DFT results

| Compound | Space group | Case | Functional | Effective nonlinear optical coefficient at 1064 nm maximized over phase-matching directions [pm/V] | Phase-matched figure of merit d_eff²/n³ at 1064 nm [pm²/V²] | Powder SHG coefficient at 1064 nm [pm/V] | Maximum second-order NLO coefficient d with the second harmonic co-polarized with the 1064 nm pump [pm/V] |
|---|---|---|---|---|---|---|---|
| PbSn(OH)4 | C2 | wavelength: 1064 | at 1064 nm, r2SCAN carried to HSE06's gap by Miller's rule | 3.59 | 1.72 | 5.30 | 8.57 |
| K2CdSiS4 | I-4 | wavelength: 1064 | at 1064 nm, r2SCAN carried to HSE06's gap by Miller's rule | 7.72 | 7.544 | 7.24 | 9.89 |
| SrCaSi2N4 | I-4 | wavelength: 1064 | at 1064 nm, r2SCAN carried to HSE06's gap by Miller's rule | 5.47 | 3.207 | 4.74 | 6.48 |
| sodium metaniobate | R3c | wavelength: 1064 | at 1064 nm, r2SCAN carried to HSE06's gap by Miller's rule | 8.47 | 7.565 | 11.95 | 15.91 |
| KCd2AlO4 | I-42m | wavelength: 1064 | at 1064 nm, r2SCAN carried to HSE06's gap by Miller's rule | 1.56 | 0.36 | 1.52 | 2.08 |
| GaSbO4 | Pnc2 | wavelength: 1064 | at 1064 nm, r2SCAN carried to HSE06's gap by Miller's rule | 0.00 | 0.00 | 0.97 | 2.07 |
| YBiTa2O8 | P2 | wavelength: 1064 | at 1064 nm, r2SCAN carried to HSE06's gap by Miller's rule | 1.94 | 0.37 | 1.51 | 2.65 |
| CaAlSiN3 | Cc | wavelength: 1064 | at 1064 nm, r2SCAN carried to HSE06's gap by Miller's rule | 0.00 | 0.00 | 2.16 | 3.03 |